Calculated properties

| formula | symmetry | method | D(EF) [per eV per atom] |
|---|---|---|---|
| monoclinic Sc₂Au₆In | #12 | r2SCAN meta-GGA | 0.31 |
| Tb3Rh3Ga8 | Immm | r2SCAN meta-GGA | 0.51 |
| trigonal LaYPt₂Si₂ | #164 | r2SCAN meta-GGA | 0.70 |
| orthorhombic VNiGe | #62 | r2SCAN meta-GGA | 0.15 |
| tetragonal Pd₇SnAs₂Te₂ | #139 | r2SCAN meta-GGA | 0.32 |
| Fe2NiAl | P4/mmm | r2SCAN meta-GGA | 0.71 |
| tetragonal Sc₄P₂SeS | #119 | r2SCAN meta-GGA | 0.37 |
| YNiRh2 | R-3m | r2SCAN meta-GGA | 0.60 |
| tetragonal CaCu₄Si₃ | #123 | r2SCAN meta-GGA | 0.33 |
| Eu2YbTaO6 | C2/m | r2SCAN meta-GGA | 1.17 |
| tetragonal Sc₄Zr₅ | #139 | r2SCAN meta-GGA | 1.37 |
| Zr4Ti2In3N3 | C2/c | r2SCAN meta-GGA | 0.44 |